[DFT-HSE06] zinc-blende GaAs [F-43m], Mg on Ga's site next to interstitial H, charge -1, spin 1/2, about Cs symmetry, nucleus: As with 3 Ga at 2.41 to 2.42 Å, 1 H at 2.55 Å and 1 Mg at 2.55 Å, 2.55 Å from the atom with the most spin (remark: this charge is never the stable one; not fully relaxed; the isotropic part lacks core polarization; in a test radical the isotropic part was over 25% off the all-electron value): isotropic ⁷⁵As hyperfine coupling a = 145 MHz, axial ⁷⁵As hyperfine coupling b (A∥ = a + 2b) = -4.08 MHz